We ran r²SCAN on monoclinic Sn2Bi2Te5 in Cm (constrained to the Ge2Bi2Te5 lattice) and found that its calculated band gap is 0.0 eV.
When orthorhombic AgCu2Al in Imm2 ([001] axis strained uniaxially by -0.8%) is calculated with EAM (force field), the elastic strain energy is 0.118 meV/atom and the applied uniaxial stress (σ > 0 for tension) is -0.319 GPa.
We ran LDA on orthorhombic ordered Al0.375Ga0.625N in Pmm2 and found that its V/N is 12 Å3/atom.
When K2AuMnF6 in Fm-3m is calculated with PBEsol, the density of electronic states g(E) within roughly 0.2 eV on either side of the Fermi level is 0.139 states/eV per atom, the spin polarization around the Fermi energy is 100 % and the maximum atom-resolved spin moment is 3.328 μ_B.